DFT results

Ge(100)-(2×1), with one H on each dimer atom, C atom (in C2H5; bonded to 2 H and C, and to Ge of the surface) of the adsorbed product of the step Ge-H* + ZnEt2 → Ge-Et* + ZnHEt, coverage 0.78 per nm²; HSE06 ΔSCF on r2SCAN+rVV10 geometries (remark: not checked against measurements; the product may have lower forms); ΔBE(C 1s) relative to the C bonded to 3 H and C in gaseous diethylzinc -1.64 eV
SiO2/4H-SiC (polar faces), C atom (bonded to 1 C at 1.51 Å and 3 Si at 1.94 to 1.98 Å; 1.6 Å from the defect's centre; 6.3 Å into the 4H-SiC from the interface at the Si face (0001) of 4H-SiC) at a Si vacancy (charge +2; 5.8 Å into the 4H-SiC from the interface at the Si face (0001) of 4H-SiC) in a stack; PBEsol ΔSCF on HSE06 geometries (remark: atoms' shifts narrowly missed their lab check; one small model of the interface; atoms move off their sites); C 1s XPS chemical shift from the mean binding energy in the defect-free 4H-SiC interior 1.64 eV; initial-state term of the C 1s XPS chemical shift, measured from the mean peak position within the 4H-SiC of the defect-free model 1.82 eV; final-state contribution to the C 1s core-level shift relative to the mean line inside defect-free 4H-SiC -0.18 eV
α-cristobalite SiO2(101) with 4.9 single silanols per nm², C atom (in C4H11N2Sb; bonded to 3 H and N; C-N 1.45 Å) of the adsorbed product of the step O-Sb(NMe2)2* + H → O-Sb(NMe2)(NMeCH2)* + H2 (earlier: Sb(NMe2)3 binds at O-H and loses NMe2 as HNMe2), coverage 0.61 per nm²; r2SCAN ΔSCF on r2SCAN+rVV10 geometries (remark: not checked against measurements; the product may have lower forms; less sure, as electrons probably drifted into a level that the hole pulls down); core-level C 1s binding-energy shift (relative to C bonded to 3 H and N in gaseous Sb(NMe2)3) 0.91 eV; final-state (screening) part of the C 1s shift (relative to C bonded to 3 H and N in gaseous Sb(NMe2)3) -0.43 eV
Ru(0001) (clean surface), C atom (bonded to 3 H and C; one of 6 alike) of intact adsorbed 2,2,6,6-tetramethyl-3,5-heptanedione (enol), surface coverage 0.63 nm⁻²; PBEsol ΔSCF on r2SCAN+rVV10 geometries (remark: not checked against measurements); core-level C 1s binding-energy shift (relative to C bonded to 3 H and C in gaseous Hthd, a mean over 6 such atoms, after adding the adsorbate-free surface's work function) -1.29 eV
(100)-oriented Si0.5Ge0.5 with a bare surface (tilted dimers, p(2×2) superstructure), C atom (bonded to H, 2 C and O) of intact adsorbed iPrOH, surface coverage 0.82 nm⁻²; r2SCAN ΔSCF on r2SCAN+rVV10 geometries (remark: not checked against measurements; one random arrangement of the alloy; less sure, as electrons probably drifted into a level that the hole pulls down); shift in C 1s binding energy relative to the C with H, O and 2 C neighbours in gaseous iPrOH -0.10 eV; final-state (screening) part of the C 1s shift (relative to C bonded to H, O and 2 C in gaseous iPrOH) -2.09 eV
β-Si3N4(0001) surface with 6.0 NH2 and 6.0 NH groups per nm², C atom (in C2H7NSi; bonded to 3 H and N; one of 2 alike) of the adsorbed product of the step N-SiH(NMe2)2* + H → N-SiH(NMe2)* + HNMe2 (earlier: SiH(NMe2)3 binds at N-H and loses NMe2 as HNMe2), surface coverage 0.67 nm⁻²; PBEsol ΔSCF on r2SCAN+rVV10 geometries (remark: not checked against measurements; the product may have lower forms); C 1s core-level shift (CLS) referenced to C with 3 H and one N as bonded neighbors in the free tris(dimethylamino)silane (3DMAS) molecule -1.09 eV
pristine (001) facet of C54-type TiSi2, C atom (bonded to 3 H and N; C-N 1.46 Å; one of 5 alike) of intact adsorbed SiH(NMe2)3, surface coverage 0.64 nm⁻²; RPBE ΔSCF on r2SCAN+rVV10 geometries (remark: not checked against measurements; the thin slab distorts; the surface is metastable, as it has a lower form; the hole is probably overscreened in this small cell); C 1s CLS (ref.: C bonded to 3 H and N in SiH(NMe2)3 gas, WF of adsorbate-free surface added) -0.98 eV
bare a-Al2O3, C atom (bonded to 2 C and O, and to O of the surface) of intact adsorbed acetylacetone (enol), surface coverage 0.90 nm⁻²; PBEsol ΔSCF on r2SCAN+rVV10 geometries (remark: not checked against measurements; one small patch, and a learned potential made the glass; at best metastable, as a reacted form is lower); ΔEb(C 1s) relative to the C site in an isolated Hacac molecule bonded to O and 2 C (non-H neighbors at 1.25, 1.43 and 1.50 Å) 1.30 eV